Calculated properties

| formula | symmetry | functional | bulk modulus [GPa] |
|---|---|---|---|
| CoFeGa2Mo2V2 | No. 115 | PET-OMat-S (machine-learned potential) | 173 |
| Ti5Fe | Cmmm | PET-OMat-S (machine-learned potential) | 120 |
| AlNaSTe | No. 24 | PET-OMat-S (machine-learned potential) | 25 |
| CaZrTeO6 | P312 | PET-OMat-S (machine-learned potential) | 91 |